Relaxed structures from a DFT study of Al on In's site at the P core of the 90° Shockley partial in InP (F-43m)

They can include metastable forms and reference structures, such as a clean host or a free molecule. Learned potentials proposed many of the starting structures, and made any amorphous part.

The defect in the dipole's cell (AlIn287P288), relaxed in r2SCAN:
576
Lattice="20.4103 -20.5032 0.021 22.9027 20.5032 -0.0398 0 0 16.707" pbc="T T T"
P 11.421 -10.682 0.025
P 21.139 -7.263 0.002
P 28.31 -7.259 0.003
In 8.951 -6.368 0.015
In 23.548 -6.398 0
In 30.71 -6.421 0.026
P 30.804 -3.851 0.015
P 37.687 -3.916 0.011
P 8.85 -3.813 0.013
P 23.698 -3.836 -0.004
In 3.957 -2.976 0.006
In 18.931 -2.987 -0.003
P 19.367 -0.453 -0.009
In 1.085 0.426 0.011
In 8.181 0.405 0.034
P 36.879 2.932 -0.008
P 22.073 2.991 -0.011
In 17.376 3.9 -0.006
In 24.489 3.868 -0.013
P 17.441 6.444 0.004
P 24.599 6.423 -0.006
P 31.884 6.362 0.041
In 34.314 7.234 0.002
In 19.832 7.283 -0.005
In 27.019 7.269 0
P 12.647 9.791 -0.013
P 19.841 9.834 0.002
P 27.052 9.83 -0.006
In 15.041 10.627 0.033
In 22.234 10.7 -0.007
In 29.472 10.686 0.007
P 29.439 13.248 -0.016
P 22.177 13.259 -0.01
In 17.386 14.037 0.002
In 24.583 14.109 -0.02
P 24.446 16.666 -0.036
In 19.637 17.495 -0.033
P 3.514 -0.44 0.069
In 31.868 3.785 0.116
P 15.005 13.177 0.09
In 14.545 0.592 0.195
In 33.214 -3.068 0.305
P 33.998 -0.594 0.962
In 12.054 0.593 1.461
P 12.754 -3.721 1.927
P 36.071 -0.575 1.868
In 12.673 -6.3 2.029
P 30.064 -0.495 2.006
In 25.391 0.448 1.992
P 11.424 3.037 2.011
In 6.754 3.896 2.029
In 13.786 3.94 2.046
In 9.065 7.282 2.028
P 17.623 -17.506 2.085
In 20.034 -16.649 2.092
P 19.91 -14.096 2.09
P 27.082 -14.06 2.065
In 15.027 -13.278 2.098
In 22.317 -13.242 2.09
P 15.035 -10.697 2.093
P 22.285 -10.685 2.087
P 29.449 -10.678 2.077
In 31.859 -9.897 2.088
In 10.217 -9.767 2.115
In 17.462 -9.83 2.094
In 24.684 -9.821 2.088
P 31.849 -7.356 2.095
P 17.517 -7.262 2.099
P 24.722 -7.265 2.086
P 10.232 -7.18 2.101
In 19.944 -6.407 2.092
In 27.122 -6.42 2.086
P 27.232 -3.861 2.076
P 5.218 -3.815 2.105
P 20.101 -3.846 2.097
In 36.533 -3.115 2.126
In 22.525 -2.967 2.08
In 29.629 -3.036 2.094
In 7.644 -2.915 2.139
In 15.281 -2.93 2.058
P 15.907 -0.443 2.116
P 22.951 -0.427 2.058
In 4.776 0.43 2.129
In 18.28 0.424 2.107
In 40.8 0.447 2.055
P 4.39 2.977 2.068
P 18.507 2.982 2.082
P 25.709 2.995 2.063
In 35.559 3.674 2.1
In 28.163 3.828 2.073
In 20.899 3.855 2.083
P 35.514 6.281 2.078
P 21.005 6.412 2.086
P 28.243 6.395 2.082
P 13.84 6.475 2.081
In 30.676 7.243 2.132
In 16.244 7.262 2.094
In 23.404 7.283 2.085
P 16.244 9.808 2.117
P 23.435 9.843 2.083
P 30.706 9.823 2.095
In 18.635 10.661 2.093
In 25.846 10.701 2.081
P 18.584 13.213 2.093
P 25.809 13.262 2.071
In 20.964 14.098 2.082
In 28.226 14.129 2.076
P 20.823 16.658 2.068
In 23.214 17.518 2.052
P 22.804 20.061 2.057
In 34.23 -6.534 2.226
P 7.23 -0.377 2.251
P 33.032 2.888 2.255
P 34.186 -3.994 2.42
In 32.362 0.421 2.662
P 12.319 -0.42 3.853
P 39.41 -0.398 4.043
In 28.838 0.43 4.038
Al 37.078 0.411 4.026
P 13.861 -7.188 4.15
In 11.645 -2.886 4.087
P 26.453 -0.438 4.13
In 1.123 0.435 4.148
P 36.856 2.802 4.144
P 14.923 2.971 4.119
P 7.874 3.104 4.14
In 39.261 3.797 4.123
In 10.265 3.937 4.11
P 10.255 6.48 4.118
P 24.432 16.652 4.14
P 21.228 -17.517 4.177
In 23.628 -16.66 4.181
P 16.262 -14.139 4.177
P 23.505 -14.106 4.177
In 18.683 -13.266 4.176
In 25.901 -13.251 4.171
P 11.423 -10.688 4.193
P 18.671 -10.702 4.176
P 25.854 -10.699 4.174
In 28.25 -9.872 4.17
In 13.835 -9.772 4.17
In 21.085 -9.839 4.175
P 21.139 -7.278 4.174
P 28.249 -7.33 4.175
In 30.661 -6.593 4.189
In 16.312 -6.368 4.182
In 23.543 -6.405 4.172
In 9.031 -6.238 4.192
P 30.642 -4.069 4.168
P 37.701 -3.927 4.212
P 16.433 -3.804 4.189
P 23.689 -3.847 4.167
P 9.065 -3.632 4.197
In 3.934 -2.988 4.183
In 18.901 -2.966 4.178
In 26.094 -2.985 4.162
In 40.013 -2.941 4.152
P 3.527 -0.446 4.172
P 19.365 -0.435 4.235
In 14.716 0.398 4.193
In 21.795 0.437 4.178
P 22.088 2.989 4.166
P 29.357 2.95 4.184
In 17.311 3.829 4.163
In 24.504 3.859 4.156
P 17.407 6.389 4.181
P 24.616 6.422 4.165
P 31.879 6.355 4.244
In 19.802 7.249 4.173
In 34.314 7.227 4.16
In 12.652 7.286 4.169
In 27.034 7.284 4.167
P 12.638 9.827 4.175
P 19.826 9.806 4.178
P 27.079 9.852 4.165
In 15.047 10.61 4.214
In 22.22 10.68 4.171
In 29.502 10.735 4.174
P 22.171 13.239 4.163
P 29.508 13.315 4.158
In 17.394 14.026 4.192
In 24.574 14.097 4.157
In 31.849 3.778 4.334
P 15.024 13.15 4.268
In 8.355 0.585 4.38
In 32.928 -3.125 4.488
P 32.256 -0.638 5.127
In 10.842 0.586 5.65
P 30.18 -0.629 5.953
P 36.168 -0.454 6.029
In 40.772 0.43 6.119
In 29.585 -3.124 6.241
In 25.365 0.461 6.247
P 11.43 3.035 6.174
In 20.89 3.84 6.25
In 35.654 3.808 6.248
In 13.82 3.855 6.222
In 28.13 3.857 6.246
P 13.834 6.413 6.239
P 35.563 6.374 6.24
In 9.066 7.277 6.22
P 25.8 13.245 6.242
In 20.965 14.106 6.242
In 28.215 14.106 6.239
P 20.82 16.669 6.212
In 23.212 17.529 6.221
P 22.814 20.076 6.177
P 17.597 -17.519 6.255
In 20.016 -16.664 6.261
P 19.898 -14.107 6.267
P 27.082 -14.066 6.273
In 22.308 -13.253 6.266
In 15.071 -13.232 6.262
P 15.052 -10.665 6.253
P 22.275 -10.694 6.266
P 29.451 -10.678 6.261
In 31.855 -9.874 6.29
In 10.22 -9.772 6.279
In 17.478 -9.82 6.261
In 24.674 -9.831 6.259
P 17.53 -7.26 6.255
P 24.707 -7.276 6.263
P 31.849 -7.331 6.301
P 10.232 -7.184 6.277
In 19.954 -6.406 6.261
In 27.109 -6.45 6.266
In 12.672 -6.303 6.262
P 20.108 -3.85 6.255
P 27.193 -3.895 6.263
P 5.198 -3.844 6.261
P 12.742 -3.718 6.268
In 22.531 -2.977 6.258
In 36.509 -3.015 6.256
In 7.611 -2.922 6.263
In 15.249 -2.914 6.3
P 6.986 -0.434 6.314
P 22.959 -0.438 6.263
In 4.617 0.424 6.294
In 18.122 0.43 6.308
P 4.381 2.983 6.255
P 18.485 2.977 6.256
P 25.691 3.006 6.255
In 6.756 3.887 6.256
P 20.999 6.402 6.259
P 28.233 6.417 6.263
In 16.228 7.244 6.271
In 23.402 7.269 6.252
In 30.664 7.268 6.307
P 16.24 9.794 6.3
P 23.432 9.83 6.256
P 30.701 9.841 6.27
In 18.634 10.644 6.269
In 25.843 10.685 6.252
P 18.593 13.196 6.271
In 34.241 -6.519 6.369
P 15.661 -0.378 6.416
P 33.222 2.938 6.425
P 34.2 -3.971 6.485
In 33.873 0.465 6.787
P 10.571 -0.438 8.028
In 37.361 0.405 8.135
In 29.135 0.437 8.196
In 25.892 -13.203 8.345
P 25.872 -10.653 8.349
In 13.844 -9.805 8.349
In 28.276 -9.82 8.346
P 13.895 -7.235 8.326
In 16.336 -6.398 8.349
P 37.683 -3.917 8.339
P 16.486 -3.845 8.345
In 26.104 -2.959 8.345
In 11.269 -2.905 8.259
P 19.367 -0.453 8.345
P 39.74 -0.456 8.271
P 26.649 -0.431 8.263
In 1.087 0.425 8.341
In 21.771 0.441 8.33
P 36.877 2.932 8.338
P 7.932 2.981 8.322
P 22.073 2.991 8.344
P 29.395 2.978 8.312
P 15.001 3.105 8.335
In 10.292 3.892 8.274
In 17.376 3.899 8.349
In 24.489 3.867 8.341
In 39.291 3.851 8.318
P 10.253 6.441 8.301
P 24.599 6.423 8.348
In 12.655 7.248 8.326
In 34.314 7.235 8.335
P 12.647 9.792 8.34
P 27.052 9.829 8.348
In 22.234 10.7 8.342
P 29.439 13.248 8.338
P 22.177 13.259 8.333
In 17.386 14.035 8.346
In 24.583 14.109 8.33
P 24.447 16.665 8.308
In 19.634 17.492 8.319
P 21.213 -17.522 8.352
In 23.612 -16.66 8.358
P 16.279 -14.094 8.358
P 23.508 -14.1 8.354
In 18.7 -13.239 8.358
P 11.42 -10.681 8.37
P 18.675 -10.678 8.356
In 21.09 -9.824 8.355
P 21.138 -7.263 8.355
P 28.303 -7.265 8.355
In 8.951 -6.369 8.368
In 23.547 -6.399 8.354
In 30.703 -6.431 8.378
P 30.784 -3.864 8.364
P 8.85 -3.814 8.366
P 23.698 -3.837 8.35
In 3.958 -2.976 8.355
In 18.932 -2.987 8.35
P 3.516 -0.44 8.412
In 8.181 0.405 8.386
P 17.441 6.444 8.359
P 31.886 6.357 8.39
In 19.832 7.282 8.351
In 27.019 7.269 8.354
P 19.841 9.833 8.36
In 15.04 10.629 8.386
In 29.472 10.686 8.361
P 15.003 13.179 8.444
In 14.545 0.591 8.548
In 31.872 3.778 8.463
In 33.185 -3.081 8.64
P 33.945 -0.608 9.227
In 12.054 0.594 9.814
P 36.014 -0.624 10.074
P 12.753 -3.721 10.28
In 25.393 0.448 10.347
P 17.621 -17.505 10.438
In 20.034 -16.648 10.443
P 19.912 -14.094 10.443
P 27.081 -14.061 10.418
In 15.032 -13.267 10.448
In 22.319 -13.241 10.442
P 15.037 -10.688 10.445
P 22.286 -10.684 10.44
P 29.448 -10.68 10.43
In 31.858 -9.899 10.442
In 17.465 -9.825 10.447
In 24.685 -9.821 10.441
P 31.844 -7.359 10.448
P 24.722 -7.265 10.44
In 19.946 -6.405 10.446
In 27.121 -6.421 10.44
In 12.674 -6.3 10.381
P 27.231 -3.862 10.431
In 22.527 -2.967 10.435
In 15.281 -2.93 10.411
P 30.06 -0.498 10.364
P 22.952 -0.426 10.412
In 40.842 0.451 10.383
P 4.388 2.977 10.421
P 11.424 3.038 10.365
P 18.508 2.982 10.437
P 25.712 2.995 10.417
In 35.547 3.718 10.428
In 28.166 3.827 10.426
In 6.753 3.895 10.383
In 13.786 3.941 10.4
In 20.899 3.855 10.438
P 35.51 6.314 10.42
P 21.005 6.413 10.441
P 28.245 6.394 10.435
P 13.839 6.476 10.435
In 9.064 7.28 10.382
In 16.244 7.264 10.447
In 23.404 7.284 10.438
P 23.434 9.844 10.435
P 30.707 9.82 10.448
In 18.632 10.667 10.447
In 25.846 10.701 10.435
P 18.58 13.221 10.445
P 25.808 13.263 10.423
In 20.967 14.087 10.428
In 28.226 14.129 10.428
P 20.833 16.643 10.408
In 23.221 17.513 10.399
P 22.833 20.059 10.395
In 10.219 -9.769 10.464
P 17.519 -7.258 10.452
P 10.233 -7.182 10.453
P 5.217 -3.814 10.456
P 20.102 -3.844 10.45
In 36.515 -3.137 10.45
In 29.627 -3.04 10.451
In 7.643 -2.915 10.492
P 15.907 -0.442 10.47
In 4.773 0.429 10.478
In 18.28 0.424 10.461
In 30.68 7.239 10.484
P 16.243 9.811 10.47
In 34.223 -6.532 10.578
P 7.228 -0.378 10.603
P 33.037 2.885 10.604
P 34.165 -3.991 10.765
In 32.366 0.415 10.996
P 12.317 -0.42 12.207
In 11.644 -2.886 12.44
P 39.565 -0.437 12.404
In 28.839 0.43 12.396
In 37.089 0.424 12.351
P 21.226 -17.518 12.53
In 23.627 -16.661 12.534
P 16.276 -14.105 12.53
P 23.506 -14.106 12.531
In 25.901 -13.251 12.525
In 18.698 -13.247 12.53
P 11.423 -10.683 12.547
P 18.678 -10.687 12.529
P 25.854 -10.698 12.528
In 28.251 -9.871 12.523
In 13.836 -9.768 12.524
In 21.092 -9.831 12.529
P 21.142 -7.272 12.528
P 28.25 -7.328 12.529
P 13.862 -7.184 12.503
In 30.662 -6.59 12.544
In 16.312 -6.366 12.535
In 23.547 -6.402 12.526
In 9.031 -6.24 12.546
P 30.647 -4.065 12.525
P 16.433 -3.802 12.543
P 23.692 -3.845 12.522
In 3.935 -2.989 12.536
In 18.901 -2.965 12.531
In 26.097 -2.984 12.519
P 3.533 -0.447 12.525
P 26.454 -0.437 12.485
In 1.131 0.435 12.499
In 14.715 0.399 12.546
In 21.795 0.438 12.531
P 14.923 2.972 12.473
P 22.089 2.989 12.519
P 29.36 2.95 12.538
P 36.848 2.968 12.5
P 7.873 3.104 12.493
In 17.311 3.831 12.516
In 39.288 3.839 12.48
In 10.264 3.937 12.463
In 24.506 3.861 12.509
P 17.407 6.391 12.534
P 24.617 6.424 12.519
P 10.255 6.481 12.472
In 34.312 7.234 12.516
In 12.652 7.288 12.522
In 19.801 7.253 12.527
In 27.036 7.284 12.52
P 12.639 9.829 12.529
P 19.824 9.811 12.531
P 27.08 9.854 12.518
In 22.22 10.679 12.524
In 29.503 10.734 12.527
P 22.17 13.237 12.516
P 29.507 13.315 12.511
In 17.391 14.047 12.542
In 24.573 14.095 12.51
P 24.433 16.65 12.493
In 19.637 17.526 12.485
P 37.701 -3.899 12.556
P 9.063 -3.633 12.551
P 19.366 -0.434 12.588
P 31.882 6.349 12.598
In 15.047 10.618 12.566
P 15.023 13.159 12.62
In 8.351 0.585 12.734
In 31.853 3.77 12.689
In 32.931 -3.117 12.85
P 32.27 -0.627 13.494
In 10.839 0.585 14.003
P 30.187 -0.626 14.306
P 36.139 -0.497 14.515
In 40.819 0.437 14.494
P 11.429 3.035 14.527
P 22.846 20.074 14.543
P 17.599 -17.515 14.611
In 20.018 -16.66 14.617
P 19.902 -14.103 14.621
P 27.081 -14.066 14.627
In 22.312 -13.25 14.62
In 15.074 -13.223 14.62
P 15.054 -10.657 14.608
P 22.279 -10.691 14.62
P 29.449 -10.679 14.615
In 31.853 -9.876 14.644
In 10.221 -9.773 14.637
In 17.481 -9.815 14.616
In 24.678 -9.828 14.613
P 17.531 -7.256 14.609
P 24.71 -7.274 14.618
P 10.232 -7.185 14.632
In 19.955 -6.404 14.615
In 27.112 -6.447 14.621
In 12.672 -6.302 14.617
P 27.2 -3.892 14.619
P 5.196 -3.844 14.616
P 20.109 -3.848 14.609
P 12.742 -3.718 14.622
In 29.594 -3.12 14.601
In 22.531 -2.975 14.612
In 36.51 -3.046 14.632
In 7.609 -2.922 14.617
P 22.959 -0.436 14.616
In 25.364 0.463 14.601
P 4.379 2.982 14.61
P 18.485 2.977 14.609
P 25.692 3.007 14.608
In 20.89 3.841 14.602
In 35.639 3.842 14.632
In 6.754 3.886 14.609
In 13.819 3.855 14.575
In 28.131 3.859 14.599
P 13.833 6.413 14.592
P 21 6.403 14.611
P 28.234 6.418 14.616
P 35.559 6.401 14.607
In 16.228 7.246 14.624
In 9.065 7.276 14.574
In 23.402 7.271 14.606
P 23.431 9.832 14.611
P 30.702 9.84 14.623
In 18.63 10.653 14.621
In 25.843 10.686 14.606
P 18.587 13.207 14.624
P 25.799 13.246 14.597
In 20.968 14.095 14.602
In 28.214 14.107 14.593
P 20.83 16.654 14.577
In 23.219 17.525 14.579
P 31.845 -7.334 14.656
In 34.236 -6.524 14.726
In 15.249 -2.914 14.654
P 6.983 -0.434 14.67
In 4.612 0.423 14.653
In 18.122 0.431 14.661
In 30.666 7.268 14.661
P 16.239 9.796 14.651
P 34.193 -3.978 14.847
P 15.661 -0.377 14.77
P 33.221 2.938 14.792
In 33.865 0.467 15.206
P 10.571 -0.438 16.382
In 29.135 0.439 16.548
In 11.269 -2.905 16.612
P 39.753 -0.455 16.625
P 26.648 -0.429 16.616
In 37.371 0.402 16.563
In 10.292 3.892 16.627
P 21.214 -17.521 16.709
In 23.613 -16.659 16.713
P 16.279 -14.093 16.712
P 23.509 -14.099 16.709
In 18.7 -13.238 16.712
In 25.894 -13.201 16.699
P 18.675 -10.678 16.71
P 25.874 -10.65 16.703
In 13.844 -9.805 16.706
In 21.09 -9.823 16.708
In 28.279 -9.816 16.7
P 13.895 -7.235 16.681
In 16.335 -6.398 16.703
P 16.486 -3.844 16.699
In 26.105 -2.958 16.698
In 21.77 0.442 16.683
P 7.931 2.981 16.675
P 29.393 2.98 16.667
P 15.001 3.105 16.687
In 39.292 3.852 16.674
P 10.253 6.44 16.654
In 12.655 7.248 16.68
